Calculated properties

ωB97X-D3(BJ) predicts that gaseous RuS (name: ruthenium monosulfide) has a Ru–S separation of 2.063 Å.